When Si: the Si(001) surface with 3 O and 1 H added, structure 0edd34 is calculated with DFT (r2SCAN), the energy from the start is -8.80 eV.

We ran DFT (r2SCAN) on SiC: 4H-SiC with 1 O added, and 2 C and 1 Si removed, in charge state +2, structure 3b013c and found that its energy from the start is -3.16 eV.

We ran PBEsol on GaN: GaN with 1 C, 1 Si and 2 H added, and 1 Ga removed, in charge state +2, structure 43aeef and found that its energy from the start is -4.09 eV.

We ran PBEsol on HfO2: polar orthorhombic HfO2 with 1 N, 1 Zr and 1 H added, and 1 Hf and 1 O removed, structure 844740 and found that its energy from the start is 0.29 eV.

When BN: monolayer hexagonal BN with 3 C and 1 O added, and 3 B removed, structure 9f48e4 is calculated with PBEsol, the energy from the start is -1.05 eV.

We ran DFT (r2SCAN) on InP: the InP(110) surface with 1 Cl, 1 S and 2 H added, structure 77328b and found that its energy from the start is -1.20 eV.

When TiN: the TiN(001) surface with 1 N, 1 Si and 1 Ti added, structure de82ad is calculated with PBEsol, the energy from the start is 3.08 eV.

We ran DFT (r2SCAN) on MgO: MgO with 2 B and 1 N added, and 1 Mg and 1 O removed, in charge state +1, structure 0b3aa1 and found that its energy from the start is -5.87 eV.

When configuration 447210 of the defect with charge +1 formed by adding 1 O and 1 H to α-quartz SiO2 is calculated with DFT (r2SCAN), the energy from the start is -0.27 eV.

When InSe: monolayer InSe with 2 O and 1 H added, and 1 In and 1 Se removed, structure 5daa6f is calculated with DFT (r2SCAN), the energy from the start is -3.32 eV.

We ran PBEsol on Al2O3: the α-Al2O3(0001) surface with 2 Cl and 2 H added, and 1 O removed, structure d42541 and found that its energy from the start is -0.23 eV.

When GaAs: GaAs with 1 B and 2 H added, and 1 Ga removed, in charge state −2, structure d2c1b4 is calculated with PBEsol, the energy from the start is -0.76 eV.

We ran DFT (r2SCAN) on AlN: AlN with 1 Ge added, and 1 Al and 2 N removed, in charge state −1, structure 99be36 and found that its energy from the start is -1.68 eV.

When WSe2: monolayer WSe2 with 2 Nb added, and 1 Se and 2 W removed, structure 21531b is calculated with DFT (r2SCAN), the energy from the start is -0.48 eV.

We ran PBEsol on C: diamond with 1 S, 2 Si and 1 H added, and 3 C removed, in charge state −1, structure b117cd and found that its energy from the start is -7.01 eV.

When InAs: the InAs(110) surface with 1 O and 2 S added, structure b8ff30 is calculated with PBEsol, the energy from the start is -2.10 eV.